Computed values

Within PET-OMat-S (machine-learned potential), EuSrVO4 [I4mm] (uniaxial strain ε = +2% along [100]) is found to have an energy relative to the unstrained cell of 1.403 meV/atom and a uniaxial stress, positive in tension of 1.720 GPa.
Within DFT (PBE), Sn2GeSi [P-4m2] (+0.5% uniaxial strain along [110]) is found to have an energy relative to the unstrained cell of 0.102 meV/atom and a uniaxial stress, positive in tension of 0.291 GPa.
Within Stillinger-Weber (force field), CdHgZn2S4 [P3m1] (+1% biaxial strain in the (10-10) plane) is found to have an energy relative to the unstrained cell of 1.861 meV/atom and a mean in-plane stress, positive in tension of 1.316 GPa.
Within DFT (PBEsol), CdHgSeTe [Pmm2] (shear strain of +1.8% between the [001] and [010] directions) is found to have an energy relative to the unstrained cell of 0.603 meV/atom and a shear stress of 0.351 GPa.
Ga4PAs2Sb [Pm] (-1.5% biaxial strain in the (100) plane) was studied in DFT (PBEsol), where its energy relative to the unstrained cell equals 5.418 meV/atom and its mean in-plane stress, positive in tension equals -2.395 GPa.
Pb2Zn3P2O2 [I4/mmm] (uniaxial strain ε = -2.4% along [100]) was studied in PET-OMat-S+D3(BJ) (machine-learned potential), where its energy relative to the unstrained cell equals 3.214 meV/atom and its uniaxial stress, positive in tension equals -2.656 GPa.
Within DFT (PBE), HgZnTe2 [R3m] (biaxial ε_∥ = +2.4%, (0001) plane) is found to have an energy relative to the unstrained cell of 8.191 meV/atom and a mean in-plane stress, positive in tension of 1.580 GPa.
Within DFT (PBEsol), 4H-BaRuO3 (biaxial ε_∥ = -1.5%, (0001) plane) is found to have an energy relative to the unstrained cell of 5.190 meV/atom and a mean in-plane stress, positive in tension of -4.063 GPa.
InAlAsP [Pmm2] (biaxial ε_∥ = -1%, (001) plane) was studied in PET-MAD-S 1.6 (machine-learned potential), where its energy relative to the unstrained cell equals 1.557 meV/atom and its mean in-plane stress, positive in tension equals -1.006 GPa.
Within MACE-MPA-0 (machine-learned potential), MnFePtCo5 [Pmmm] (+1% uniaxial strain along [010]) is found to have an energy relative to the unstrained cell of 0.904 meV/atom and a uniaxial stress, positive in tension of 2.331 GPa.
Ba2LaAg3O6 [P4/mmm] (biaxial ε_∥ = +4.5%, (110) plane) was studied in DFT (PBEsol), where its energy relative to the unstrained cell equals 25.22 meV/atom and its mean in-plane stress, positive in tension equals 5.061 GPa.
Within PET-OMat-S (machine-learned potential), Ni3Fe [R-3m] (biaxial ε_∥ = +0.5%, (11-20) plane) is found to have an energy relative to the unstrained cell of 0.614 meV/atom and a mean in-plane stress, positive in tension of 1.758 GPa.